Calculated properties

Compound	Space group	Case	Method	Remark	Result	expt.
(201)-oriented LiSi2O3N surface	Pc	-	r2SCAN	-	γ$_{surf}$ 1.4 J/m2	-
GeMnO$_4$Pb	Pnma	-	r²SCAN+U+rVV10	-	calculated density 6.89 g/cm3	-
YAu3P2	C2/m	-	r²SCAN+rVV10	-	ΔH$_f$ -0.6 eV atom⁻¹	-
BiFeInTe$_4$	P-1	-	r²SCAN+rVV10	-	ΔH$_f$ -0.2 eV atom⁻¹	-
Ba$_2$GeSe$_2$Te$_2$	P2$_1$/m	gap: G0W0, wavelength: 480, thickness: 500	r²SCAN with independent particles and G0W0's gap, at long wavelengths	-	long-wavelength refractive index (IPA) 2.45; IPA birefringence Δn(0) in the static limit 0.163	-
Al$_2$GaMnTi$_4$	Pmmm	double counting: fixed, bands: r2scan, kelvin: 600	r²SCAN+DMFT at 600 K with a fixed double counting, paramagnetic	-	energy gap from paramagnetic DMFT 0.0 eV; correlation-induced mass enhancement calculated with DMFT 1.48; Sommerfeld constant per formula unit calculated within DMFT 38.6 mJ/(mol K²); largest long-lived local moment along one axis in paramagnetic DMFT 0.95 Bohr magnetons; largest DMFT instantaneous local moment m$_{inst}$ along the spin quantisation axis 2.10 Bohr magnetons	-
CrLiN$_2$	I-42d	-	r2SCAN	-	calculated density 3.28 g/cm3; signed distance to the hull of all other phases (positive above) 135 meV per atom	-
Cr$_3$SiSr	P2$_1$/m	-	r2SCAN	-	calculated density 4.57 g/cm3; signed distance to the hull of all other phases (positive above) 110 meV per atom; cohesion energy 3.49 eV atom⁻¹; N(E$_F$) 0.22 per eV per atom	-
Mn$_5$O$_8$Zr	C222$_1$	-	r2SCAN	-	maximum local magnetic moment 4.04 Bohr magnetons; μ$_{0M}$ 0.00 T; energy of the lowest non-ferromagnetic order relative to the ferromagnetic state -66 meV per magnetic atom	-
Cu$_3$Sn	Cmcm	-	r2SCAN	-	calculated density 9.15 g/cm3; signed distance to the hull of all other phases (positive above) 30 meV per atom; cohesion energy 3.71 eV atom⁻¹; N(E$_F$) 0.23 per eV per atom	Cu3Sn (phase not stated): density = 8.9 g/cm³ (298 K)
NiO$_4$Sc$_2$	P2$_1$/c	-	r²SCAN+U	-	ΔH$_f$ -3.1 eV atom⁻¹	-
Nb2VMn3	R-3m	(0001) surface	r2SCAN	-	γ$_{surf}$ 2.5 J/m2	-
Na$_2$NbSe$_3$	P6$_3$/mcm	-	r²SCAN+rVV10	-	ΔH$_f$ -1.1 eV atom⁻¹	-
Ga$_3$MnNi$_2$	P-3m1	-	r2SCAN	-	calculated energy gap 0.0 eV	-
CuGa$_3$O$_5$	P4/nmm	-	r2SCAN	-	net magnetic moment μ 0.0 μ_B/atom	-
Ba$_3$Mo$_2$O$_8$	C2	-	r²SCAN+U	-	calculated density 5.53 g/cm3; signed distance to the hull of all other phases (positive above) 73 meV per atom	-
Ba2SiSb6	P21/m	-	r2SCAN	-	volume 35 Å^3/atom	-
AlCr$_2$La$_2$N$_5$	P2$_1$/c	-	r2SCAN	-	calculated density 5.87 g/cm3; signed distance to the hull of all other phases (positive above) 97 meV per atom; cohesion energy 5.43 eV atom⁻¹; N(E$_F$) 0.13 per eV per atom	-
SrMnO2	Pca21	-	r2SCAN	-	net magnetic moment μ 0.0 μ_B/atom	-
CoO(OH)	R3m	no spin	r²SCAN+U	-	ΔH$_f$ -1.2 eV atom⁻¹	-
ice VIII (H$_2$O)	-	(110) surface plane	r2SCAN	-	γ$_{surf}$ 0.3 J/m2	H2O (ice, P63/mmc): mean surface energy = 0.12 J/m² (273 K)
(112)-oriented CoFeIr$_2$ surface	I-4m2	-	r2SCAN	-	electron work function 5.2 eV	-
O$_2$Rh	P-3m1	-	r2SCAN	the magnetic order is undecided	maximum local magnetic moment 0.23 Bohr magnetons; μ$_{0M}$ 0.00 T; absolute value of the spin polarization at E$_F$ 0.00 %; energy of the lowest non-ferromagnetic order relative to the ferromagnetic state -2.6 meV per magnetic atom	-
ScAlTiO5	P21/c	-	r2SCAN	-	volume 11 Å^3/atom	-
Te$_7$Ti$_3$	R-3m	-	r²SCAN+rVV10	-	volume 28 Å^3/atom	-
La2NiO5	P21/m	-	r²SCAN+U	-	ΔH$_f$ -2.5 eV atom⁻¹	-
MnP$_2$SZr	P2$_1$/m	-	r²SCAN+rVV10	-	volume 18 Å^3/atom	-
As$_4$MgNi$_5$	P4$_2$mc	-	r²SCAN+rVV10	-	volume 14 Å^3/atom	-
rhombohedral Bi$_2$Se$_3$	-	-	rev-vdW-DF2	-	ΔH$_f$ -0.4 eV atom⁻¹	formation enthalpy = -33.45 kcal/mol (298 K, thermochemical measurement)
MgSnTe$_4$Tl$_2$	I-42m	-	QSGW with the vertex	-	vertex-corrected QSGW band gap 1.32 eV; lowest direct QP bandgap (QSGW incl. vertex correction) 1.36 eV	-
MgCo2O3	C2/m	-	r²SCAN+U	-	net magnetic moment μ 0.0 μ_B/atom	-
BaO$_6$TiY$_2$	R3	-	r2SCAN	-	ΔH$_f$ -3.6 eV atom⁻¹	-